DFT-PBEsol predicts that SrZn2Ge2 (space group I4/mmm) (at 0.5 GPa) has a density of states within about 0.2 eV of the Fermi level of 0.232 states/eV per atom.

DFT-PBE predicts that BaSn2Bi2 (space group P-3m1, trigonal) has a calculated band gap of 0.0 eV.

optB86b-vdW gives Ir2TlPb2 (space group P-3m1) a density of states at the Fermi level of 0.319 states/eV per atom.

DFT-PBEsol gives Al3P2As (space group P3m1, trigonal) a lowest optical phonon at the zone centre (negative if imaginary) of 74.25 cm⁻¹, a mean electronic relative permittivity of 8.708, a long-wavelength refractive index (mean over directions) of 2.951 and a birefringence (extraordinary less ordinary index) of -0.002.

GLLB-SC predicts that cubic PbTiO3 (space group Pm-3m, cubic) has a calculated band gap of 3.1 eV.

DFT-PBEsol gives EuAu3 (space group Fm-3m, cubic) (remark: doubtful) a density of states within about 0.2 eV of the Fermi level of 1.201 states/eV per atom and a spin polarisation near the Fermi level of 77.78 %.

DFT-PBE gives NbTi3Ge4 (space group Pmmm, orthorhombic) a density of states within about 0.2 eV of the Fermi level of 0.575 states/eV per atom.

DFT-PBE predicts that BaTiO3 (space group P4mm, tetragonal) (using the PbTiO3 cell parameters) (remark: doubtful) has a mean distance from the Ba site to its 4 nearest neighbours of 2.726 Å.